Crystal, Space group, Case, Method, Remark, Result
cubic MgNiCuZn, No. 216, at a pressure of 2.5 GPa, PBEsol, without LO-TO splitting, top zone-centre optical mode 324 1/cm
tetragonal Ta7Ir, No. 139, -, SevenNet-0 (machine-learned potential), -, min. optical phonon freq. at Γ (imag. as negative) 55.53 1/cm